- Cs3Mn3V4O16 [P-1]: r2SCAN+U rigidity modulus 21 GPa, Young's modulus E 52 GPa
- tetragonal In2IrO6 [P4_2/mnm, tetragonal]: r²SCAN rigidity modulus 62 GPa, Young's modulus E 168 GPa
- tetragonal VPd [P4/mmm, tetragonal]: r²SCAN rigidity modulus 73 GPa, Young's modulus E 187 GPa
- Mg2CdO3 [P-3m1]: GGA-PBEsol rigidity modulus 83 GPa, Young's modulus E 210 GPa
- monoclinic Cu2HgSiTe3Se [Cm, monoclinic]: r²SCAN rigidity modulus 24 GPa, Young's modulus E 63 GPa
- orthorhombic Ba2ZnSi3 [Fmmm, orthorhombic]: r²SCAN rigidity modulus 44 GPa, Young's modulus E 105 GPa
- Zr3P [P42/n]: r²SCAN rigidity modulus 69 GPa, Young's modulus E 176 GPa
- orthorhombic Ba2SmInSe5 [Cmc2_1, orthorhombic]: r2SCAN+rVV10 rigidity modulus 23 GPa, Young's modulus E 57 GPa